First-principles data

Compound & System & Method & Remark & Shortest Mg-O bond distance [Å] & Mg-O bond length (max) [Å] & Magnesium–nitrogen bond distance to the adsorbate [Å] \\
\hline
hydroxylated (111) surface of MgO with a bridging OH coverage of 13.1 nm⁻² & surface Mg atom (bonded to 5 O, and to N of the adsorbate; 1.1 Å below the adsorbate-free surface's top heavy atom; one of 3 alike) beside the adsorbed product of the step OH* + aniline → NHPh* + H2O, at a coverage of 1.09/nm² & r2SCAN+rVV10 & the product may have lower forms & 2.00 & 2.10 & 2.28 \\